Calculated properties

## Bi2GaSe4Cl [C2/m]
r2SCAN+rVV10 results
nearest-neighbour bond length d(Ga–Se): 2.53 angstrom
nearest-neighbour bond length d(Bi–Se): 2.78 angstrom
nearest-neighbour bond length d(Bi–Cl): 3.13 angstrom

## CsRbK2V2O7 [C2/m]
r2SCAN meta-GGA results
nearest-neighbour bond length d(V–O): 1.68 angstrom
nearest-neighbour bond length d(Rb–O): 2.75 angstrom
nearest-neighbour bond length d(K–O): 2.86 angstrom
nearest-neighbour bond length d(Cs–O): 2.90 angstrom

## Ga4GeS7 [Pc]
r2SCAN meta-GGA results
nearest-neighbour bond length d(Ga–S): 2.21 angstrom
nearest-neighbour bond length d(Ge–S): 2.45 angstrom

## CuHgPO4 [C2/m]
r2SCAN meta-GGA results
nearest-neighbour bond length d(P–O): 1.53 angstrom
nearest-neighbour bond length d(Cu–O): 1.92 angstrom
nearest-neighbour bond length d(Hg–O): 2.35 angstrom

## Cs2CuNi3F12 [R-3m]
r2SCAN+U results
nearest-neighbour bond length d(Cu–F): 1.89 angstrom
nearest-neighbour bond length d(Ni–F): 1.92 angstrom
nearest-neighbour bond length d(Cs–F): 3.12 angstrom

## Cs4Ag3NpBr12 [Im-3m]
r2SCAN+U results
nearest-neighbour bond length d(Np–Br): 2.74 angstrom
nearest-neighbour bond length d(Ag–Br): 2.79 angstrom
nearest-neighbour bond length d(Cs–Br): 3.95 angstrom

## Tl5NpSe4 [C2/m]
r2SCAN+rVV10 results
nearest-neighbour bond length d(Np–Se): 2.93 angstrom
nearest-neighbour bond length d(Tl–Se): 2.93 angstrom

## Li3NpHf2S6 [C2/m]
r2SCAN meta-GGA results
nearest-neighbour bond length d(Li–S): 2.54 angstrom
nearest-neighbour bond length d(Hf–S): 2.59 angstrom
nearest-neighbour bond length d(Np–S): 2.76 angstrom

## RbK2TcO4 [I-42m]
r2SCAN meta-GGA results
nearest-neighbour bond length d(Tc–O): 1.81 angstrom
nearest-neighbour bond length d(K–O): 2.65 angstrom
nearest-neighbour bond length d(Rb–O): 2.84 angstrom

## Ti2MnRh3 [P4/mmm]
r2SCAN meta-GGA results
nearest-neighbour bond length d(Ti–Rh): 2.61 angstrom
nearest-neighbour bond length d(Mn–Rh): 2.70 angstrom

## ordered Hg0.5Cd0.5Cl [R-3m]
r2SCAN+rVV10 results
nearest-neighbour bond length d(Cd–Cl): 2.63 angstrom
nearest-neighbour bond length d(Hg–Cl): 3.73 angstrom

## BaBiAuTe3 [P21/m]
r2SCAN+rVV10 results
nearest-neighbour spacing d(Au–Au): 2.87 angstrom
nearest-neighbour bond length d(Au–Te): 2.89 angstrom
nearest-neighbour bond length d(Bi–Te): 3.10 angstrom
nearest-neighbour bond length d(Ba–Te): 3.48 angstrom

## Li2PbNpBr8 [P-1]
r2SCAN+rVV10 results
nearest-neighbour bond length d(Li–Br): 2.49 angstrom
nearest-neighbour bond length d(Np–Br): 2.73 angstrom
nearest-neighbour bond length d(Pb–Br): 2.97 angstrom

## MnGaSe3 [Pnma]
r2SCAN meta-GGA results
nearest-neighbour bond length d(Ga–Se): 2.41 angstrom
nearest-neighbour bond length d(Mn–Se): 2.57 angstrom

## La2PdPt3Sn2 [P3m1]
r2SCAN meta-GGA results
nearest-neighbour bond length d(Pt–Sn): 2.74 angstrom
nearest-neighbour bond length d(Pd–Sn): 2.78 angstrom
nearest-neighbour bond length d(La–Pt): 3.10 angstrom

## BaAg3Zn2 [Cmcm]
r2SCAN meta-GGA results
nearest-neighbour bond length d(Ag–Zn): 2.65 angstrom
nearest-neighbour bond length d(Ba–Ag): 3.44 angstrom